Relaxed structures from a DFT study of the reaction AsH3(g) → AsH2* + H* (dissociative adsorption; AsH2 goes to the In atom and H to the As atom) at a threefold atom at the trench's edge and the dimer atom that it bears (bare In and bare As) on clean InAs(001)-β2(2×4)

They can include metastable forms and reference structures, such as a clean host or a free molecule. Learned potentials proposed many of the starting structures, and made any amorphous part.

A slab (As57H27In44), relaxed in r2SCAN+rVV10 with the first 56 atoms held:
128
Lattice="17.2042 0 0 0 17.2042 0 0 0 25" pbc="T T F"
H 0.987 0 6
H 3.314 0 6
H 7.615 0 6
H 9.589 0 6
H 11.916 0 6
H 16.217 0 6
H 3.314 4.301 6
H 5.288 4.301 6
H 7.615 4.301 6
H 11.916 4.301 6
H 13.89 4.301 6
H 16.217 4.301 6
H 0.987 8.602 6
H 3.314 8.602 6
H 7.615 8.602 6
H 9.589 8.602 6
H 11.916 8.602 6
H 16.217 8.602 6
H 3.314 12.903 6
H 5.288 12.903 6
H 7.615 12.903 6
H 11.916 12.903 6
H 13.89 12.903 6
H 16.217 12.903 6
As 2.15 0 6.994
As 6.452 0 6.994
As 10.753 0 6.994
As 15.054 0 6.994
As 2.15 4.301 6.994
As 6.452 4.301 6.994
As 10.753 4.301 6.994
As 15.054 4.301 6.994
As 2.15 8.602 6.994
As 6.452 8.602 6.994
As 10.753 8.602 6.994
As 15.054 8.602 6.994
As 2.15 12.903 6.994
As 6.452 12.903 6.994
As 10.753 12.903 6.994
As 15.054 12.903 6.994
In 2.15 2.15 8.514
In 6.452 2.15 8.514
In 10.753 2.15 8.514
In 15.054 2.15 8.514
In 2.15 6.452 8.514
In 6.452 6.452 8.514
In 10.753 6.452 8.514
In 15.054 6.452 8.514
In 2.15 10.753 8.514
In 6.452 10.753 8.514
In 10.753 10.753 8.514
In 15.054 10.753 8.514
In 2.15 15.054 8.514
In 6.452 15.054 8.514
In 10.753 15.054 8.514
In 15.054 15.054 8.514
As 12.896 2.11 9.97
As 4.325 2.178 10.026
As 0.049 2.254 9.964
As 8.621 2.255 10.02
As 4.325 6.422 10.029
As 8.62 6.354 10.024
As 12.896 10.713 9.973
As 4.325 10.779 10.026
As 0.048 10.854 9.964
As 8.62 10.859 10.018
As 8.621 14.942 10.025
As 4.326 15.022 10.028
As 12.971 6.445 10.136
As 17.191 6.411 10.129
As 12.971 15.05 10.136
As 17.193 15.02 10.127
In 8.695 8.611 11.363
In 8.696 17.201 11.352
In 4.383 -0.001 11.46
In 16.978 0.126 11.473
In 4.383 8.601 11.464
In 16.986 8.722 11.469
In 13.326 0.077 11.56
In 13.162 4.181 11.599
In 4.435 4.298 11.633
In 13.305 8.675 11.566
In 13.143 12.788 11.603
In 4.441 12.899 11.633
In 17.136 4.226 11.701
In 8.674 4.302 11.701
In 17.152 12.834 11.69
In 8.679 12.893 11.713
As 2.095 0.008 12.839
As 6.567 -0.001 12.846
As 10.943 0.004 12.796
As 2.093 8.607 12.841
As 10.932 8.603 12.796
As 6.565 8.601 12.853
As 2.254 4.296 13.205
As 10.881 4.293 13.217
As 15.174 9.523 13.248
As 15.127 12.029 13.232
As 2.257 12.898 13.203
As 10.878 12.891 13.219
As 15.175 0.913 13.262
As 15.118 3.416 13.254
As 6.536 4.298 13.326
As 6.537 12.893 13.328
In 2.899 1.986 14.333
In 10.194 1.983 14.319
In 2.898 6.612 14.318
In 10.184 6.612 14.305
In 2.895 10.587 14.334
In 2.899 15.217 14.312
In 10.208 15.213 14.304
In 10.361 10.57 14.429
In 6.557 15.288 14.642
In 6.555 1.903 14.652
In 6.555 6.692 14.655
In 6.559 10.5 14.665
H 14.041 11.07 15.934
As 12.712 10.391 16.115
As 4.467 1.232 16.246
As 4.457 7.358 16.24
As 4.454 9.843 16.248
As 4.465 15.954 16.233
As 8.652 15.951 16.238
As 8.647 1.229 16.25
As 8.65 7.361 16.251
As 8.633 9.846 16.25
H 13.231 9.017 16.441
H 12.449 10.822 17.537

A slab (As57H27In44), relaxed in r2SCAN+rVV10 with the first 56 atoms held:
128
Lattice="17.2042 0 0 0 17.2042 0 0 0 25" pbc="T T F"
H 0.987 0 6
H 3.314 0 6
H 7.615 0 6
H 9.589 0 6
H 11.916 0 6
H 16.217 0 6
H 3.314 4.301 6
H 5.288 4.301 6
H 7.615 4.301 6
H 11.916 4.301 6
H 13.89 4.301 6
H 16.217 4.301 6
H 0.987 8.602 6
H 3.314 8.602 6
H 7.615 8.602 6
H 9.589 8.602 6
H 11.916 8.602 6
H 16.217 8.602 6
H 3.314 12.903 6
H 5.288 12.903 6
H 7.615 12.903 6
H 11.916 12.903 6
H 13.89 12.903 6
H 16.217 12.903 6
As 2.15 0 6.994
As 6.452 0 6.994
As 10.753 0 6.994
As 15.054 0 6.994
As 2.15 4.301 6.994
As 6.452 4.301 6.994
As 10.753 4.301 6.994
As 15.054 4.301 6.994
As 2.15 8.602 6.994
As 6.452 8.602 6.994
As 10.753 8.602 6.994
As 15.054 8.602 6.994
As 2.15 12.903 6.994
As 6.452 12.903 6.994
As 10.753 12.903 6.994
As 15.054 12.903 6.994
In 2.15 2.15 8.514
In 6.452 2.15 8.514
In 10.753 2.15 8.514
In 15.054 2.15 8.514
In 2.15 6.452 8.514
In 6.452 6.452 8.514
In 10.753 6.452 8.514
In 15.054 6.452 8.514
In 2.15 10.753 8.514
In 6.452 10.753 8.514
In 10.753 10.753 8.514
In 15.054 10.753 8.514
In 2.15 15.054 8.514
In 6.452 15.054 8.514
In 10.753 15.054 8.514
In 15.054 15.054 8.514
As 12.896 2.106 9.969
As 4.325 2.179 10.027
As 0.048 2.257 9.966
As 8.62 2.251 10.017
As 8.62 6.345 10.02
As 4.326 6.422 10.03
As 12.896 10.717 9.968
As 4.326 10.778 10.028
As 0.049 10.852 9.966
As 8.62 10.858 10.016
As 8.622 14.949 10.023
As 4.326 15.022 10.029
As 12.97 6.444 10.139
As 17.192 6.414 10.13
As 12.971 15.048 10.138
As 17.192 15.017 10.129
In 8.698 -0.001 11.358
In 8.691 8.602 11.351
In 4.383 -0.001 11.461
In 16.981 0.126 11.472
In 4.383 8.601 11.467
In 16.984 8.723 11.477
In 13.327 0.075 11.562
In 13.151 4.175 11.6
In 4.433 4.3 11.636
In 13.319 8.683 11.556
In 13.163 12.785 11.6
In 4.438 12.898 11.635
In 17.14 4.232 11.704
In 8.666 4.295 11.701
In 17.141 12.83 11.698
In 8.676 12.9 11.704
As 2.096 0.007 12.84
As 10.936 8.608 12.779
As 6.568 17.202 12.848
As 10.945 17.199 12.801
As 2.097 8.607 12.85
As 6.571 8.598 12.851
As 15.116 3.414 13.247
As 2.254 4.299 13.212
As 10.87 4.279 13.201
As 2.257 12.897 13.208
As 10.883 12.892 13.218
As 15.178 0.913 13.262
As 6.534 4.297 13.327
As 15.173 9.521 13.255
As 15.122 12.022 13.252
As 6.539 12.896 13.327
H 13.548 6.453 13.849
In 2.898 1.986 14.335
In 10.196 1.976 14.322
In 2.909 6.615 14.326
In 10.281 6.611 14.327
In 2.907 10.589 14.339
In 10.202 10.58 14.32
In 2.897 15.217 14.317
In 10.195 15.209 14.311
In 6.555 15.292 14.65
In 6.556 1.903 14.655
In 6.582 6.69 14.656
In 6.571 10.501 14.66
As 13.98 6.539 15.306
H 12.944 7.62 15.59
H 13.012 5.431 15.697
As 4.466 1.234 16.248
As 8.684 7.339 16.243
As 4.481 7.357 16.24
As 4.461 15.956 16.238
As 8.648 15.953 16.248
As 8.647 1.232 16.254
As 4.479 9.84 16.25
As 8.667 9.822 16.257

A slab (As57H27In44), relaxed in r2SCAN+rVV10 with the first 56 atoms held:
128
Lattice="17.2042 0 0 0 17.2042 0 0 0 25" pbc="T T F"
H 0.987 0 6
H 3.314 0 6
H 7.615 0 6
H 9.589 0 6
H 11.916 0 6
H 16.217 0 6
H 3.314 4.301 6
H 5.288 4.301 6
H 7.615 4.301 6
H 11.916 4.301 6
H 13.89 4.301 6
H 16.217 4.301 6
H 0.987 8.602 6
H 3.314 8.602 6
H 7.615 8.602 6
H 9.589 8.602 6
H 11.916 8.602 6
H 16.217 8.602 6
H 3.314 12.903 6
H 5.288 12.903 6
H 7.615 12.903 6
H 11.916 12.903 6
H 13.89 12.903 6
H 16.217 12.903 6
As 2.15 0 6.994
As 6.452 0 6.994
As 10.753 0 6.994
As 15.054 0 6.994
As 2.15 4.301 6.994
As 6.452 4.301 6.994
As 10.753 4.301 6.994
As 15.054 4.301 6.994
As 2.15 8.602 6.994
As 6.452 8.602 6.994
As 10.753 8.602 6.994
As 15.054 8.602 6.994
As 2.15 12.903 6.994
As 6.452 12.903 6.994
As 10.753 12.903 6.994
As 15.054 12.903 6.994
In 2.15 2.15 8.514
In 6.452 2.15 8.514
In 10.753 2.15 8.514
In 15.054 2.15 8.514
In 2.15 6.452 8.514
In 6.452 6.452 8.514
In 10.753 6.452 8.514
In 15.054 6.452 8.514
In 2.15 10.753 8.514
In 6.452 10.753 8.514
In 10.753 10.753 8.514
In 15.054 10.753 8.514
In 2.15 15.054 8.514
In 6.452 15.054 8.514
In 10.753 15.054 8.514
In 15.054 15.054 8.514
As 12.895 2.109 9.971
As 4.324 2.176 10.024
As 0.049 2.254 9.964
As 8.622 2.252 10.019
As 8.622 6.35 10.022
As 4.325 6.425 10.027
As 12.895 10.709 9.97
As 4.326 10.78 10.027
As 0.049 10.855 9.964
As 8.62 10.854 10.021
As 4.326 15.025 10.029
As 8.621 14.951 10.024
As 12.969 6.443 10.139
As 17.192 6.413 10.128
As 12.969 15.047 10.137
As 17.192 15.016 10.128
In 8.693 0.001 11.363
In 8.692 8.602 11.364
In 4.387 0.001 11.465
In 16.979 0.124 11.472
In 4.387 8.602 11.465
In 16.979 8.725 11.472
In 13.326 0.075 11.561
In 13.164 4.178 11.602
In 4.436 4.299 11.625
In 13.326 8.675 11.562
In 13.164 12.78 11.598
In 4.434 12.901 11.632
In 17.137 4.228 11.699
In 8.671 4.298 11.699
In 17.136 12.83 11.698
In 8.672 12.9 11.703
As 2.095 0.01 12.838
As 10.943 0.002 12.804
As 2.095 8.61 12.839
As 10.943 8.599 12.804
As 6.567 0.018 12.859
As 6.566 8.581 12.859
As 2.256 4.298 13.203
As 10.876 4.289 13.219
As 2.252 12.901 13.204
As 10.882 12.892 13.214
As 15.176 0.912 13.261
As 15.121 3.414 13.255
As 6.533 4.298 13.314
As 15.176 9.514 13.26
As 15.12 12.016 13.253
As 6.533 12.899 13.324
In 2.897 1.989 14.334
In 10.191 1.981 14.329
In 2.895 6.616 14.316
In 10.191 6.607 14.314
In 2.896 10.59 14.333
In 10.198 10.584 14.323
In 2.894 15.219 14.316
In 10.196 15.21 14.307
In 6.553 10.5 14.649
In 6.549 15.298 14.644
In 6.554 1.927 14.674
In 6.551 6.667 14.672
As 4.454 7.358 16.243
As 8.649 7.367 16.25
As 4.463 9.841 16.247
As 8.645 15.938 16.246
As 4.457 15.957 16.238
As 4.46 1.236 16.251
As 8.646 1.214 16.257
As 8.645 9.848 16.254
As 6.975 4.298 17.615
H 8.399 4.282 18.125
H 6.543 3.183 18.544
H 6.557 5.393 18.574
